Calculated properties

Formula, Case, Functional, Remark, Result
BaTiO3 (perovskite), "(001) film clamped to the lattice of SrMoO3, space group Cm, pseudocubic axes a ≤ b", PBEsol on r²SCAN+rVV10 geometries, not checked against measurements, average Born effective charge of Ba along the a axis 2.77 e; mean Born effective charge Z*bb of Ba 2.77 e; mean Born effective charge Z*cc of Ba 2.86 e; average Born effective charge of Ti along the a axis 6.69 e; mean Born effective charge Z*bb of Ti 6.69 e; mean Born effective charge Z*cc of Ti 5.56 e
BaZrO3 (perovskite), "fully relaxed, I4/mcm, pseudocubic setting, a ≤ b ≤ c", PBEsol on r²SCAN+rVV10 geometries, not checked against measurements; its symmetry isn't settled, average Born effective charge of Ba along the a axis 2.74 e; mean Born effective charge Z*bb of Ba 2.74 e; mean Born effective charge Z*cc of Ba 2.76 e; average Born effective charge of Zr along the a axis 6.10 e; mean Born effective charge Z*bb of Zr 6.10 e; mean Born effective charge Z*cc of Zr 6.11 e
4-formula-unit SrTiO3 perovskite supercell with 1 Ba substituted for Sr, "(001) film at -2% biaxial strain, space group Cmm2, pseudocubic axes a ≤ b", PBEsol on r²SCAN+rVV10 geometries, not checked against measurements; for one orientation of the dopants; its symmetry isn't settled, average Born effective charge of Ba along the a axis 2.76 e; mean Born effective charge Z*bb of Ba 2.76 e; mean Born effective charge Z*cc of Ba 2.80 e; average Born effective charge of Sr along the a axis 2.56 e; mean Born effective charge Z*bb of Sr 2.56 e; mean Born effective charge Z*cc of Sr 2.63 e
RP Ba3Sn2O7, "I4/mmm, zero stress, ideal RP cell axes, a ≤ b", PBEsol on r²SCAN+rVV10 geometries, not checked against measurements, average Born effective charge of Ba along the a axis 2.66 e; mean Born effective charge Z*bb of Ba 2.66 e; mean Born effective charge Z*cc of Ba 2.89 e; average Born effective charge of Sn along the a axis 4.44 e; mean Born effective charge Z*bb of Sn 4.44 e; mean Born effective charge Z*cc of Sn 3.92 e
Ruddlesden-Popper Sr3Ti2O7 with Sr-site Ba substitution (x = 4/2 per formula unit), "lowest arrangement found, stress-free, space group Fmm2, the ideal Ruddlesden-Popper cell's axes a ≤ b", PBEsol on r²SCAN+rVV10 geometries, not checked against measurements, average Born effective charge of Ba along the a axis 2.71 e; mean Born effective charge Z*bb of Ba 2.71 e; mean Born effective charge Z*cc of Ba 3.03 e; average Born effective charge of Sr along the a axis 2.59 e; mean Born effective charge Z*bb of Sr 2.59 e; mean Born effective charge Z*cc of Sr 2.24 e
BaSnO3 (perovskite), "(001) layer biaxially strained by -3%, I4/mcm space group, pseudocubic a axis no longer than b", PBEsol on r²SCAN+rVV10 geometries, not checked against measurements, average Born effective charge of Ba along the a axis 2.79 e; mean Born effective charge Z*bb of Ba 2.79 e; mean Born effective charge Z*cc of Ba 2.81 e; average Born effective charge of Sn along the a axis 4.35 e; mean Born effective charge Z*bb of Sn 4.35 e; mean Born effective charge Z*cc of Sn 4.49 e
perovskite-phase BaTiO3 with 2 yttrium substituted for barium and 1 barium vacancy for every 8 formula units, "zero-stress geometry in P4mm, lowest-energy atomic arrangement found, axes chosen so that apc ≤ bpc ≤ cpc", PBEsol on r²SCAN+rVV10 geometries, not checked against measurements; functionals give different forms of the perovskite cell, average Born effective charge of Ba along the a axis 2.69 e; mean Born effective charge Z*bb of Ba 2.69 e; mean Born effective charge Z*cc of Ba 2.99 e; average Born effective charge of Y along the a axis 3.94 e; mean Born effective charge Z*bb of Y 3.94 e; mean Born effective charge Z*cc of Y 3.94 e
8-formula-unit SrTiO3 perovskite supercell with 7 Ba substituted for Sr, "one quasi-random atomic arrangement, vanishing stress tensor, symmetry R3m, pseudo-cubic axes a, b, c from shortest to longest", PBEsol on r²SCAN+rVV10 geometries, not checked against measurements, average Born effective charge of Ba along the a axis 2.79 e; mean Born effective charge Z*bb of Ba 2.79 e; mean Born effective charge Z*cc of Ba 2.79 e; average Born effective charge of Sr along the a axis 2.61 e; mean Born effective charge Z*bb of Sr 2.61 e; mean Born effective charge Z*cc of Sr 2.61 e